{"compound": "3C-SiC:S (F-43m, 1.56% of Si sites, [S] = 7.6×10²⁰ cm⁻³)", "system": "periodic doping, neutral charge state, lattice vectors held at pristine r2SCAN values, -43m symmetry at the dopant, SOC off", "method": "LAK on r2SCAN geometries", "remark": "not checked against measurements; another form is close in energy, and other methods may prefer it", "Fermi velocity relative to that of the undoped band, corrected for supercell zone folding": 0.93, "unfolded spectral weight at the Fermi level [%]": 81, "S band character at EF [%]": 12, "wavefunction weight of the undoped band on the replaced atom at kF [%]": 1.2}
{"compound": "InN (P63mc) with Se on 2.78% of the N sites (8.9×10²⁰ cm⁻³)", "system": "periodic array of neutral dopants, at the undoped r2SCAN lattice, no spin-orbit coupling", "method": "r2SCAN", "remark": "not checked against measurements", "Fermi velocity relative to that of the undoped band, corrected for supercell zone folding": 1, "unfolded spectral weight at the Fermi level [%]": 97, "Se band character at EF [%]": 1.0, "wavefunction weight of the undoped band on the replaced atom at kF [%]": 1.7}
{"compound": "crystalline BP (F-43m) containing 3.12 Sn_B impurities per hundred B sites (1.3×10²¹ cm⁻³)", "system": "periodic neutral impurities, r2SCAN lattice of the undoped host, spin-orbit coupling neglected", "method": "r2SCAN", "remark": "not checked against measurements", "Fermi velocity relative to that of the undoped band, corrected for supercell zone folding": 0.99, "unfolded spectral weight at the Fermi level [%]": 81, "Sn band character at EF [%]": 6.2, "wavefunction weight of the undoped band on the replaced atom at kF [%]": 1.2}
{"compound": "Si3Ge (P-4m2) with Sn on 1.04% of the Si sites (3.8×10²⁰ cm⁻³)", "system": "ordered alloy, periodic array of neutral dopants, site beside 2 Si and 2 Ge, at the undoped r2SCAN lattice, site symmetry mm2, no spin-orbit coupling", "method": "LAK on r2SCAN geometries", "remark": "not checked against measurements; another form is close in energy, and other methods may prefer it", "v_doped/v_undoped (conduction band velocity, supercell folding corrected, at the filling level for one electron per dopant)": 1, "conduction-band unfolding weight at the nominal Fermi energy for one electron per impurity [%]": 99, "Sn character of the conduction band at the Fermi level corresponding to one electron per dopant [%]": 0.8, "percentage contribution of the replaced atom to the undoped conduction band, at the level it would fill to if each dopant gave one electron [%]": 0.7}
{"compound": "wurtzite-phase CdSe (P6_3mc) with an Br concentration of 2.4×10²⁰ cm⁻³ (1.39% of the Se sites)", "system": "periodically repeated neutral impurity, at the pure host's r2SCAN+rVV10 lattice constants, SOC not included", "method": "LAK on r2SCAN geometries", "remark": "not checked against measurements", "Fermi velocity relative to that of the undoped band, corrected for supercell zone folding": 0.99, "unfolded spectral weight at the Fermi level [%]": 98, "Br band character at EF [%]": 0.7, "wavefunction weight of the undoped band on the replaced atom at kF [%]": 0.7}
{"compound": "anatase TiO2 (I41/amd) containing 4.6×10²⁰ cm⁻³ substitutional Zr on Ti sites (1.56% site fraction)", "system": "periodic neutral impurities, r2SCAN lattice of the undoped host, spin-orbit coupling neglected", "method": "TASK on r2SCAN geometries", "remark": "not checked against measurements", "v_doped/v_undoped (conduction band velocity, supercell folding corrected, at the filling level for one electron per dopant)": 1, "conduction-band unfolding weight at the nominal Fermi energy for one electron per impurity [%]": 98, "Zr character of the conduction band at the Fermi level corresponding to one electron per dopant [%]": 0.2, "percentage contribution of the replaced atom to the undoped conduction band, at the level it would fill to if each dopant gave one electron [%]": 1.5}
{"compound": "Te-site-doped ZnTe (F-43m) with 2.8×10²⁰ P atoms per cm³ (1.56% of that sublattice)", "system": "periodically repeated neutral impurity, at the pure host's r2SCAN+rVV10 lattice constants, SOC not included", "method": "TASK on r2SCAN geometries", "remark": "not checked against measurements", "Fermi velocity relative to that of the undoped band, corrected for supercell zone folding": 0.98, "unfolded spectral weight at the Fermi level [%]": 96, "P band character at EF [%]": 2.2, "wavefunction weight of the undoped band on the replaced atom at kF [%]": 1.3}
{"compound": "InSb (F-43m) with C on 3.12% of the Sb sites (4.5×10²⁰ cm⁻³)", "system": "periodic array of neutral dopants, at the undoped r2SCAN+rVV10 lattice, no spin-orbit coupling", "method": "TASK on r2SCAN geometries", "remark": "not checked against measurements", "Fermi velocity relative to that of the undoped band, corrected for supercell zone folding": 0.96, "unfolded spectral weight at the Fermi level [%]": 93, "C band character at EF [%]": 0.8, "wavefunction weight of the undoped band on the replaced atom at kF [%]": 2.5}
{"compound": "crystalline BAs (F-43m) containing 6.25 C_B impurities per hundred B sites (2.3×10²¹ cm⁻³)", "system": "periodic neutral impurities, r2SCAN lattice of the undoped host, spin-orbit coupling neglected", "method": "HSE06 on r2SCAN geometries", "remark": "not checked against measurements; the band is ill-defined at some k-points", "Fermi velocity relative to that of the undoped band, corrected for supercell zone folding": 0.93, "unfolded spectral weight at the Fermi level [%]": 74, "C band character at EF [%]": 11, "wavefunction weight of the undoped band on the replaced atom at kF [%]": 2.8}
{"compound": "AlAs (F-43m) with S on 6.25% of the As sites (1.4×10²¹ cm⁻³)", "system": "periodic array of neutral dopants, at the undoped r2SCAN lattice, no spin-orbit coupling", "method": "r2SCAN", "remark": "not checked against measurements", "Fermi velocity relative to that of the undoped band, corrected for supercell zone folding": 1, "unfolded spectral weight at the Fermi level [%]": 95, "S band character at EF [%]": 4.8, "wavefunction weight of the undoped band on the replaced atom at kF [%]": 2.2}
{"compound": "GaSb (F-43m) with C on 1.56% of the Sb sites (2.7×10²⁰ cm⁻³)", "system": "periodic array of neutral dopants, at the undoped r2SCAN+rVV10 lattice, no spin-orbit coupling", "method": "TASK on r2SCAN geometries", "remark": "not checked against measurements", "Fermi velocity relative to that of the undoped band, corrected for supercell zone folding": 0.98, "unfolded spectral weight at the Fermi level [%]": 97, "C band character at EF [%]": 0.5, "wavefunction weight of the undoped band on the replaced atom at kF [%]": 1.2}
{"compound": "crystalline ZnTe (F-43m) containing 6.25 P_Te impurities per hundred Te sites (1.1×10²¹ cm⁻³)", "system": "periodically repeated neutral impurity, at the pure host's r2SCAN+rVV10 lattice constants, SOC not included", "method": "r2SCAN", "remark": "not checked against measurements", "Fermi velocity relative to that of the undoped band, corrected for supercell zone folding": 0.97, "unfolded spectral weight at the Fermi level [%]": 94, "P band character at EF [%]": 6.1, "wavefunction weight of the undoped band on the replaced atom at kF [%]": 5.2}
{"compound": "GaSb (F-43m) with Cd on 3.12% of the Ga sites (5.5×10²⁰ cm⁻³)", "system": "periodic array of neutral dopants, at the undoped r2SCAN+rVV10 lattice, no spin-orbit coupling", "method": "r2SCAN", "remark": "not checked against measurements", "Fermi velocity relative to that of the undoped band, corrected for supercell zone folding": 0.99, "unfolded spectral weight at the Fermi level [%]": 91, "Cd band character at EF [%]": 2.2, "wavefunction weight of the undoped band on the replaced atom at kF [%]": 0.7}
{"compound": "2H-MoSe2 (P63/mmc) containing 2.0×10²¹ cm⁻³ substitutional S_Se defects (6.25% of Se sites)", "system": "layered bulk, neutral dopants in a periodic supercell, undoped r2SCAN+rVV10 lattice parameters, without SOC", "method": "r2SCAN on r2SCAN+rVV10 geometries", "remark": "not checked against measurements", "v_doped/v_undoped (conduction band velocity, supercell folding corrected, at the filling level for one electron per dopant)": 0.99, "conduction-band unfolding weight at the nominal Fermi energy for one electron per impurity [%]": 98, "S character of the conduction band at the Fermi level corresponding to one electron per dopant [%]": 1.3, "percentage contribution of the replaced atom to the undoped conduction band, at the level it would fill to if each dopant gave one electron [%]": 1.0}
{"compound": "substitutionally Mo-doped Zn2SnO4 (P4122) (12.5% of Zn sites, 3.1×10²¹ cm⁻³)", "system": "ordered neutral dopants, site CN = 6 (O neighbors), undoped-host lattice (r2SCAN), w/o SOC", "method": "r2SCAN", "remark": "not checked against measurements", "Fermi velocity relative to that of the undoped band, corrected for supercell zone folding": 0.89, "unfolded spectral weight at the Fermi level [%]": 94, "Mo band character at EF [%]": 3.1, "wavefunction weight of the undoped band on the replaced atom at kF [%]": 1.9}
{"compound": "Sb-site-doped InSb (F-43m) with 2.3×10²⁰ Si atoms per cm³ (1.56% of that sublattice)", "system": "periodically repeated neutral impurity, at the pure host's r2SCAN+rVV10 lattice constants, SOC not included", "method": "TASK on r2SCAN geometries", "remark": "not checked against measurements", "Fermi velocity relative to that of the undoped band, corrected for supercell zone folding": 0.99, "unfolded spectral weight at the Fermi level [%]": 99, "Si band character at EF [%]": 0.9, "wavefunction weight of the undoped band on the replaced atom at kF [%]": 1.3}
{"compound": "hexagonal ZnO (P63mc) in which Br substitutes for 1.39% of the O (dopant concentration 5.9×10²⁰ cm⁻³)", "system": "periodic neutral impurities, r2SCAN lattice of the undoped host, spin-orbit coupling neglected", "method": "LAK on r2SCAN geometries", "remark": "not checked against measurements", "Fermi velocity relative to that of the undoped band, corrected for supercell zone folding": 1, "unfolded spectral weight at the Fermi level [%]": 98, "Br band character at EF [%]": 0.6, "wavefunction weight of the undoped band on the replaced atom at kF [%]": 0.7}
{"compound": "rutile-phase GeO2 (space group P42/mnm) with 4.17% of the Ge atoms replaced by Ti (1.5×10²¹ cm⁻³)", "system": "periodic neutral impurities, r2SCAN lattice of the undoped host, spin-orbit coupling neglected", "method": "TASK on r2SCAN geometries", "remark": "not checked against measurements", "v_doped/v_undoped (conduction band velocity, supercell folding corrected, at the filling level for one electron per dopant)": 0.94, "conduction-band unfolding weight at the nominal Fermi energy for one electron per impurity [%]": 94, "Ti character of the conduction band at the Fermi level corresponding to one electron per dopant [%]": 1.1, "percentage contribution of the replaced atom to the undoped conduction band, at the level it would fill to if each dopant gave one electron [%]": 2.4}
{"compound": "As-site-doped BAs (F-43m) with 5.7×10²⁰ Se atoms per cm³ (1.56% of that sublattice)", "system": "periodic neutral impurities, r2SCAN lattice of the undoped host, spin-orbit coupling neglected", "method": "TASK on r2SCAN geometries", "remark": "not checked against measurements", "Fermi velocity relative to that of the undoped band, corrected for supercell zone folding": 0.96, "unfolded spectral weight at the Fermi level [%]": 83, "Se band character at EF [%]": 5.2, "wavefunction weight of the undoped band on the replaced atom at kF [%]": 0.9}
{"compound": "In-site-doped InAs (F-43m) with 2.8×10²⁰ Pb atoms per cm³ (1.56% of that sublattice)", "system": "periodically repeated neutral impurity, at the pure host's r2SCAN+rVV10 lattice constants, SOC not included", "method": "TASK on r2SCAN geometries", "remark": "not checked against measurements; dopant states pin the Fermi level, so the carrier count is an estimate", "band velocity relative to the undoped band's (corrected for the array's band folding, conduction band, at the level that 0.5 electrons per dopant would reach)": 0.94, "spectral weight kept by the unfolded band (conduction band, at the level that 0.5 electrons per dopant would reach) [%]": 80, "share of the band on Pb (conduction band, at the level that 0.5 electrons per dopant would reach) [%]": 1.8, "share of the band on the replaced atom before doping (conduction band, at the level that 0.5 electrons per dopant would reach) [%]": 0.7}
{"compound": "1.56 at.% Zn-substituted Si (Fd-3m, impurity density 7.7×10²⁰ cm⁻³)", "system": "periodic neutral impurities, r2SCAN lattice of the undoped host, spin-orbit coupling neglected", "method": "TASK on r2SCAN geometries", "remark": "not checked against measurements; the band is ill-defined at some k-points; the mass is rough, as the band is strongly mixed", "Fermi velocity relative to that of the undoped band, corrected for supercell zone folding": 0.91}
{"compound": "P-site-doped BP (F-43m) with 6.7×10²⁰ Ge atoms per cm³ (1.56% of that sublattice)", "system": "periodic neutral impurities, r2SCAN lattice of the undoped host, spin-orbit coupling neglected", "method": "TASK on r2SCAN geometries", "remark": "not checked against measurements", "Fermi velocity relative to that of the undoped band, corrected for supercell zone folding": 0.95, "unfolded spectral weight at the Fermi level [%]": 87, "Ge band character at EF [%]": 5.0, "wavefunction weight of the undoped band on the replaced atom at kF [%]": 0.9}
{"compound": "γ-InSe (R3m) with P on 6.25% of the Se sites (1.1×10²¹ cm⁻³)", "system": "bulk layered crystal, periodic array of neutral dopants, site beside 3 In (in its layer's lower half, along z), at the undoped r2SCAN+rVV10 lattice, site symmetry 3m, no spin-orbit coupling", "method": "HSE06 on r2SCAN+rVV10 geometries", "remark": "not checked against measurements; another form is close in energy, and other methods may prefer it; the mass is rough, as the band is strongly mixed", "Fermi velocity relative to that of the undoped band, corrected for supercell zone folding": 1.02}
{"compound": "B-site-doped BAs (F-43m) with 5.7×10²⁰ Be atoms per cm³ (1.56% of that sublattice)", "system": "periodic neutral impurities, r2SCAN lattice of the undoped host, spin-orbit coupling neglected", "method": "TASK on r2SCAN geometries", "remark": "not checked against measurements", "Fermi velocity relative to that of the undoped band, corrected for supercell zone folding": 0.98, "unfolded spectral weight at the Fermi level [%]": 95, "Be band character at EF [%]": 1.6, "wavefunction weight of the undoped band on the replaced atom at kF [%]": 0.7}